Simulation summary

monoclinic SnGe₂O₆ (C2/c) | PET-MAD-S 1.6 (machine-learned potential) | softest optical mode frequency at q = 0 (negative if unstable): 87.40 cm^-1
cubic ordered Sn₀.₅Si₀.₅O₂ (F-43m) | rigid-ion Morse (force field) | softest optical mode frequency at q = 0 (negative if unstable): 76.62 cm^-1
cubic Cs₂CuAlI₆ (Fm-3m) | PET-OMAD-S (machine-learned potential) | softest optical mode frequency at q = 0 (negative if unstable): -31.00 cm^-1
tetragonal BaTiO3 (P4mm), +0.5% uniaxial strain along [001] | MACE-MPA-0 (machine-learned potential) | softest optical mode frequency at q = 0 (negative if unstable): -143.4 cm^-1
cubic Zn₃GaN (Pm-3m) | PET-OMAD-S (machine-learned potential) | softest optical mode frequency at q = 0 (negative if unstable): -73.05 cm^-1
monoclinic HfSnS₄ (Pc) | MACE-MPA-0 (machine-learned potential) | softest optical mode frequency at q = 0 (negative if unstable): 34.22 cm^-1
trigonal ordered Mg₀.₅Cd₀.₅Se₀.₇₅Te₀.₂₅ (P3m1), (0001) in-plane biaxial strain of +3.6% | r²SCAN | softest optical mode frequency at q = 0 (negative if unstable): 31.72 cm^-1
rhombohedral SnZrO₃ (R3m), (0001) biaxial strain, ε_∥ = +1%, ε_⊥ = 0 | r²SCAN | softest optical mode frequency at q = 0 (negative if unstable): 147.9 cm^-1 | relative permittivity ε_r (electronic contribution, averaged over directions): 5.298 | static refractive index n(0) averaged over directions: 2.302 | signed birefringence (n_ε − n_ω): -0.114
rhombohedral ordered In₀.₅Ga₀.₅P₀.₅Sb₀.₅ (R3m) | PBEsol | softest optical mode frequency at q = 0 (negative if unstable): 47.28 cm^-1
monoclinic ordered Mg₀.₅Cd₀.₂₅Zn₀.₂₅O (Pm), (001) in-plane biaxial strain of -0.8% | PBEsol | softest optical mode frequency at q = 0 (negative if unstable): 71.78 cm^-1
orthorhombic SrBiO₂I (Cmcm) | PBEsol | softest optical mode frequency at q = 0 (negative if unstable): 54.91 cm^-1 | relative permittivity ε_r (electronic contribution, averaged over directions): 5.067 | static refractive index n(0) averaged over directions: 2.251
cubic manganese gallium nitride (Mn₃GaN) (Pm-3m) | r²SCAN (remark: doubtful) | softest optical mode frequency at q = 0 (negative if unstable): 146.7 cm^-1
trigonal ordered Sn₁.₂₅Ge₀.₇₅C (P3m1) | MACE-MPA-0 (machine-learned potential) | softest optical mode frequency at q = 0 (negative if unstable): 15.26 cm^-1
monoclinic PtNi₃Ge₄ (P2₁/m) | MACE-MPA-0 (machine-learned potential) | softest optical mode frequency at q = 0 (negative if unstable): 62.92 cm^-1
rhombohedral ScSbSe₂Te (R3m) | PET-MAD-S 1.6+D3(BJ) (machine-learned potential) | softest optical mode frequency at q = 0 (negative if unstable): 41.22 cm^-1
rutile (titanium dioxide), shear strain of +5.4% between the [110] and [001] directions | vdW-DF | softest optical mode frequency at q = 0 (negative if unstable): -171.2 cm^-1